An ordered substitutional alloy with Se occupying 1/16 of the Mo sites in Mo (space group #229) (charge-neutral Mo₁₅Se cell with Pm-3m symmetry, uniaxial tensile loading along [100], all other stress components relaxed to zero) was studied in r2SCAN, where its true tensile stress at 13.3% strain equals 25.0 GPa, its true tensile stress at 15% strain equals 24.5 GPa and its true tensile stress at 17.5% strain equals 20.5 GPa.
cubic CdS (space group #216) (under [100] uniaxial tensile stress) was studied in PBEsol, where its true tensile stress at 1% strain equals 0.29 GPa, its true tensile stress at 2.5% strain equals 0.75 GPa, its true tensile stress at 5% strain equals 1.61 GPa, its true tensile stress at 7.5% strain equals 2.63 GPa, its true tensile stress at 10% strain equals 3.74 GPa and its true tensile stress at 12.5% strain equals 4.99 GPa.
Within RPBE, cubic Ag (space group #225) (under [100] uniaxial tensile stress) (remark: past the first instability in r2SCAN) is found to have a true tensile stress at 12.5% strain of 5.68 GPa, a true tensile stress at 15% strain of 6.69 GPa, a true tensile stress at 17.5% strain of 7.59 GPa, a true tensile stress at 20% strain of 8.36 GPa, a true tensile stress at 22.5% strain of 9.02 GPa and a true tensile stress at 25% strain of 9.53 GPa.
Within PBEsol, cubic CSi (space group #216) (under [210] uniaxial tensile stress) is found to have a true tensile stress at 30% strain of 57.6 GPa, a true tensile stress at 32.5% strain of 56.6 GPa and a true tensile stress at 35% strain of 55.1 GPa.
cubic AsB (space group #216) (uniaxial tension along [100] superimposed on a constant hydrostatic pressure of 4 GPa, other stress components relaxed, stress and strain relative to the hydrostatic state) was studied in RPBE, where its true tensile stress at 15% strain equals 34.8 GPa, its true tensile stress at 17.5% strain equals 39.4 GPa, its true tensile stress at 20% strain equals 43.4 GPa, its true tensile stress at 22.5% strain equals 46.5 GPa, its true tensile stress at 25% strain equals 48.7 GPa and its true tensile stress at 27.5% strain equals 50.1 GPa.
Within r2SCAN, GaSb (space group F-43m) (in uniaxial strain normal to (110), lateral lattice held) is found to have a true tensile stress at 18% strain of 10.3 GPa, a true tensile stress at 21% strain of 10.8 GPa, a true tensile stress at 24% strain of 11.0 GPa, a true tensile stress at 27% strain of 10.9 GPa and a true tensile stress at 30% strain of 10.7 GPa.
An ordered substitutional alloy with Ga occupying 1/16 of the Ru sites in Ru (space group #194) (Ru₁₅Ga (P6̄m2), uncharged cell, stretched in the [0001] direction with all other strains free to relax) was studied in PBEsol, where its true tensile stress at 15% strain equals 34.1 GPa and its true tensile stress at 17.5% strain equals 32.5 GPa.
Within RPBE, WC (space group P-6m2) (WC-type structure, under a constant hydrostatic pressure of 4 GPa, in tension along [0001], other stresses relaxed, stress and strain counted from the hydrostatic state) (remark: past the first instability in r2SCAN) is found to have a true tensile stress at 30% strain of 104.4 GPa, a true tensile stress at 32.5% strain of 102.9 GPa and a true tensile stress at 35% strain of 100.4 GPa.
Mo5Si3 (space group I4/mcm) (W5Si3-type structure, in tension along [110], other stresses relaxed) was studied in PBEsol, where its true tensile stress at 1% strain equals 3.64 GPa, its true tensile stress at 2.5% strain equals 8.56 GPa, its true tensile stress at 5% strain equals 15.3 GPa, its true tensile stress at 7.5% strain equals 20.4 GPa and its true tensile stress at 10% strain equals 24.1 GPa.
Within PBEsol, an ordered substitutional alloy with Zn occupying 1/16 of the Cu sites in Cu (space group #225) (Cu₁₅Zn (neutral, Im-3m), loaded in tension along [110] with the transverse and shear stresses relaxed) is found to have a true tensile stress at 1% strain of 1.45 GPa, a true tensile stress at 2.5% strain of 3.20 GPa, a true tensile stress at 5% strain of 4.91 GPa, a true tensile stress at 6.2% strain of 5.29 GPa, a true tensile stress at 7.5% strain of 5.39 GPa and a true tensile stress at 8.8% strain of 5.25 GPa.
cubic CoFe (space group #221) (under [111] uniaxial tensile stress) was studied in PBEsol (remark: past the first instability in PBEsol), where its true tensile stress at 20% strain equals 29.8 GPa, its true tensile stress at 22.5% strain equals 30.4 GPa, its true tensile stress at 25% strain equals 30.7 GPa, its true tensile stress at 27.5% strain equals 30.7 GPa, its true tensile stress at 30% strain equals 30.6 GPa and its true tensile stress at 32.5% strain equals 30.3 GPa.
ZnTe (space group F-43m) (in tension along [110], other stresses relaxed) was studied in PBEsol, where its true tensile stress at 28.7% strain equals 7.51 GPa and its true tensile stress at 30% strain equals 7.34 GPa.
hexagonal AlCV₂ (space group #194) (MAX phase, tensile loading along [101̄0] under uniaxial-stress conditions) was studied in RPBE, where its true tensile stress at 1% strain equals 2.82 GPa, its true tensile stress at 2.5% strain equals 6.82 GPa, its true tensile stress at 5% strain equals 12.7 GPa, its true tensile stress at 7.5% strain equals 17.6 GPa, its true tensile stress at 10% strain equals 21.3 GPa and its true tensile stress at 12.5% strain equals 23.9 GPa.
Within PBEsol, tetragonal O₂Zr (space group #137) (tetragonal phase, tensile loading in the [110] direction, all other stress components relaxed) (remark: past the first instability in r2SCAN) is found to have a true tensile stress at 5% strain of 19.7 GPa, a true tensile stress at 7.5% strain of 28.5 GPa, a true tensile stress at 10% strain of 36.2 GPa, a true tensile stress at 12.5% strain of 43.8 GPa, a true tensile stress at 15% strain of 50.6 GPa and a true tensile stress at 17.5% strain of 56.3 GPa.
Within PBEsol, cubic CV (space group #225) (under [111] uniaxial tensile stress) (remark: past the first instability in r2SCAN) is found to have a true tensile stress at 25% strain of 75.3 GPa, a true tensile stress at 27.5% strain of 78.2 GPa, a true tensile stress at 30% strain of 80.2 GPa, a true tensile stress at 32.5% strain of 81.6 GPa, a true tensile stress at 35% strain of 82.0 GPa and a true tensile stress at 37.5% strain of 80.8 GPa.
Within r2SCAN, cubic BeCu (space group #221) (under [111] uniaxial tensile stress) is found to have a true tensile stress at 1% strain of 3.14 GPa, a true tensile stress at 2.5% strain of 7.33 GPa, a true tensile stress at 5% strain of 13.1 GPa, a true tensile stress at 7.5% strain of 17.5 GPa and a true tensile stress at 10% strain of 21.1 GPa.